First-principles data

At the r2SCAN+D3(BJ) level, a Si_Pd center in B2 CuPd (Pm3̄m) (site fraction 1/16) shows a substitution energy E_sub of -0.65 eV. At the r2SCAN+D3(BJ) level, Au substituting for V in tetragonal LaVO4 (I41/amd) (1 in 6) shows a substitution energy E_sub of 12.72 eV. At the r2SCAN+D3(BJ) level, a Hg_Zn center (site 1 of 4) in Zn₄Cd₂S₃Se₃ (Pm) (site fraction 1/8) shows a substitution energy E_sub of 1.37 eV. According to BEEF-vdW, a Se_O center (site 2 of 2) in monoclinic NbLaO₄ (site fraction 1/16) (remark: doubtful: it includes the strain energy of another functional's geometry) has a substitution energy E_sub of 4.70 eV. According to MACE-MPA-0 (machine-learned potential), a Li_Ag center (site 4 of 5) in Al₃Ag₅ (R3m) (site fraction 1/20) has a substitution energy E_sub of -0.44 eV. At the GGA-PBEsol level, a Se_Sb center (site 1 of 3) in Ga₇P₂As₂Sb₃ (Cm) (site fraction 1/9) (remark: doubtful) shows a substitution energy E_sub of -0.48 eV. At the r²SCAN level, a C_N center in NbO-type WN (site fraction 1/12) shows a substitution energy E_sub of 2.21 eV. At the AM05 level, an Au_Pb center (3-fold site) in Pb₃O₄ (P4₂/mbc) (site fraction 1/12) (remark: doubtful: it includes the strain energy of another functional's geometry) shows a substitution energy E_sub of 3.58 eV. At the PET-MAD-S 1.6 (machine-learned potential) level, a Si_Ga center (8-fold site) in Ga₃NiPt₄Y₂ (C222) (site fraction 1/9) shows a substitution energy E_sub of -0.10 eV. According to HSE, Y substituting for La in KLaS2 (R-3m) (1 in 7) has a substitution energy E_sub of 0.12 eV. At the DFT-LDA level, a Zn_Ga center (site 4 of 4) in Ga₂S₃ (Cm) (site fraction 1/12) (remark: doubtful: it includes the strain energy of another functional's geometry) shows a substitution energy E_sub of 0.37 eV. At the HSE level, a Ga_Al center in AlCuPt₂ (I4/mmm) (site fraction 1/8) shows a substitution energy E_sub of 0.87 eV. According to MACE-MPA-0+D3(BJ) (machine-learned potential), an O_S center (site 2 of 6) in ScAs₃S₆ (P2₁/m) (site fraction 1/24) has a substitution energy E_sub of -1.20 eV. According to PET-OMat-S (machine-learned potential), an As_V center in CsCl-type RuV (site fraction 1/16) has a substitution energy E_sub of -0.36 eV. According to SevenNet-l3i5 (machine-learned potential), a Cs_Ba center (site 1 of 2) in ZnBa₂O₃ (C2/c) (site fraction 1/8) has a substitution energy E_sub of 3.35 eV. According to GGA-PBEsol, an As_P center (site 2 of 3) in SrP₂ (P2₁/c) (site fraction 1/24) has a substitution energy E_sub of 0.17 eV. At the GGA-PBEsol level, a Gd_Ti center in tetragonal TiSrO₃ (site fraction 1/8) shows a substitution energy E_sub of 3.33 eV. According to r²SCAN, a Zn_Al center in α-AlAgO₂ (site fraction 1/7) has a substitution energy E_sub of 5.65 eV. According to PET-OMAD-S (machine-learned potential), a N_C center in SnZrScC (P6̄m2) (site fraction 1/8) has a substitution energy E_sub of -2.46 eV. According to GGA-PBEsol, P substituting for N in theta-TaN (P-6m2) (1 in 18) has a substitution energy E_sub of 3.08 eV. According to DFT-LDA, a N_Se center (site 2 of 3) in Mo₃TiS₅Se₃ (Cm) (site fraction 1/6) (remark: doubtful: it includes the strain energy of another functional's geometry) has a substitution energy E_sub of 0.90 eV. According to r²SCAN, a Ge_Al center (4-fold site) in Al₂Ag₂Sr (Cmme) (site fraction 1/12) has a substitution energy E_sub of 0.07 eV. At the MS1 level, Na substituting for Ta in M-type GdTaO4 (C2/c) (1 in 4) (remark: doubtful: it includes the strain energy of another functional's geometry) shows a substitution energy E_sub of 12.23 eV. According to GGA-PBEsol, a Nb_Zr center (next to 4 Hf, 4 Zn and 4 Zr) in Zn₃Zr₄Hf (P4/mmm) (site fraction 1/16) (remark: doubtful: it relaxed to a cell whose proportions differ from the given one's by over 8%) has a substitution energy E_sub of 0.55 eV.